formula  symmetry  case  experiment  functional  remark  result
tetragonal Ir8Pt(101) surface  I4/mmm  10.4 Å film  -  DFT-PBEsol  -  mean density of states in a window of roughly ±0.2 eV centred on E_F 1.189 states/eV per atom
monoclinic CoNi4  C2/m  -  -  MEAM (force field)  without LO-TO splitting  highest optical phonon frequency at Γ 312 cm⁻¹
rhombohedral Y2CoNiO6  R-3  Zn_Ni center, 1 in 4  -  DFT-r2SCAN  -  energy of substitution -0.41 eV
orthorhombic ScTeSe  Cmcm  -  -  DFT (LDA)  doubtful: it includes the strain energy of another functional's geometry  E_form -1.22 eV/atom
La3Se2S  P-3m1  neutral Kr interstitial, 24-atom cell  -  DFT (LDA)  -  mean density of states in a window of roughly ±0.4 eV centred on E_F 0.578 states/eV per atom
orthorhombic AuCu4(010) surface  Immm  7.1 Å film  Cu0.8Au0.2 (alloy): mean surface energy 1.16 J/m² (1123 K)  DFT (LDA)  doubtful: it includes the strain energy of another functional's geometry  surface energy γ 1.75 J m⁻²
SrZnBiSb  I4/mmm  -  -  r²SCAN+SOC  doubtful: it includes the strain energy of another functional's geometry  E_form -0.63 eV/atom
hexagonal Mg3PdAl3SnGe  P-6  -  -  DFT-r2SCAN  -  E_form -0.33 eV/atom
beta′-molybdenum trioxide  -  Al_Mo center (site 2 of 2), 1 in 8  undoped MoO3 (α): band gap 3.0 eV (approximate, reported values vary from 2.7 to 3.2 eV)  DFT-HSE06  -  calculated largest energy gap near the Fermi level 2.526 eV; calculated E_LUMO − E_HOMO 2.526 eV; total magnetic moment per cell 3 μB; largest local spin magnetic moment μ_spin 0.871 μB
tetragonal copper bismuth oxide  P4/ncc  Cl_O center, 1 in 16  -  DFT-PBEsol  not the ground state  energy of substitution 1.56 eV
monoclinic Pd3Ag2Hg2  C2/c  -  -  BEEF-vdW  -  mean atomic volume 18.3 Å^3/atom
trigonal LuRhSn  P31m  Ag_Rh center (next to 6 Lu and 3 Sn), 1 in 9  -  PET-MAD-S 1.6 (machine-learned potential)  -  energy of substitution 1.13 eV
delafossite PtCoO2  -  Ag_Pt center, 1 in 7  -  DFT-PBEsol  doubtful: the average over energy may be far from the value at the Fermi level itself, and can even change the other way  mean density of states in a window of roughly ±0.4 eV centred on E_F 0.261 states/eV per atom
monoclinic La3Ga2Ge4  C2/m  -  -  HISS  -  calculated band gap E_g 0.00 eV
Ge7Si7C2  Cm  neutral Ge vacancy (site 3 of 7), 32-atom cell, from the pure elements  -  DFT-PBEsol  doubtful: it relaxed to a cell whose proportions differ from the given one's by over 8%  defect formation enthalpy ΔH_f 1.20 eV
triclinic AgZn3InS5  P1  Mg_Zn center (site 1 of 6), 1 in 12  -  DFT-PBEsol  -  energy of substitution -1.17 eV